Calculations on K3Y2USe6 in C2/m with r2SCAN+rVV10 yield a saturation magnetization of 0.10 T.
With r²SCAN, we obtain for Cs2Am(AsO4)2 in I4_1/amd a saturation magnetization of 0.24 T.
With r²SCAN, we obtain for Mn2AlCr3Se8 in R-3m a saturation magnetization of 0.73 T.
With r²SCAN, we obtain for Ca2Fe3Al9 in C2/c a saturation magnetization of 0.098 T and a spin polarisation at the Fermi level of -1 %.